We ran DFT-PBEsol on orthorhombic Hf2MgN (Cmcm, No. 63) and found that its enthalpy of formation is -0.9 eV/atom.

We ran BEEF-vdW on Pt8Ag (I4/mmm) and found that its V/N is 16 Å³/atom.

When rhombohedral BaLaTe2 (R-3m, No. 166) ((0001)-plane biaxial strain: -1%) is calculated with HSEsol+SOC, the V/N is 36 Å³/atom.

We ran PET-OMAD-S (machine-learned potential) on tetragonal MgGa2Se4 (P-42m, No. 111) and found that its wavenumber of the lowest-lying optical phonon at the Brillouin zone centre (negative if imaginary) is 73.20 cm^-1, its average κL at 300 K is 7.811 W/m-K, its κ_lat ⊥ c at 300 K is 9.321 W/m-K, its lattice thermal conductivity κL along c at 300 K is 4.793 W/m-K and its orientation-averaged phonon thermal conductivity at 300 K for isotopically pure material is 8.056 W/m-K.

We ran DFT (LDA) on Y2InSbO7 (Ama2) and found that its average electron effective mass is 0.36 m_e.

When tetragonal TaCuAl (P4/nmm, No. 129) is calculated with DFT-PBEsol, the K0 is 144 GPa.

We ran DFT-HSE06 on cubic Cs2KAsF6 (Fm-3m, No. 225) and found that its theoretical electronic band gap is 6.0 eV.

When trigonal BaSr2S3 (P-3m1, No. 164) is calculated with HSE06+BSE, the n at 589 nm including e–h interaction is 2.391.